Simulation summary

At the r²SCAN+rVV10 level, the reaction Ga(C2H5)2* → GaH(C2H5)* + C2H4(g) (β-hydride elimination; the group's β H atom goes to the Ga atom that bore the alkyl) at the two atoms of one dimer (Ge-Ga(C2H5)2 and Ge-H) on otherwise H-covered Si(001)-2×1, with its top layer of Ge (2.36 nm² cell) shows a saddle-point distance R(H···Ga) of the bond formed in the reaction of 1.66 Å, a saddle-point distance R(C···H) of the bond broken in the reaction of 1.70 Å, a transition-state Ga-C bond length, shorter of the two bonds broken of 2.15 Å, a transition-state Ga-C bond length, longer of the two bonds broken of 2.29 Å and a lower limit for the imaginary reaction-coordinate frequency of the activated complex of 710 cm^-1.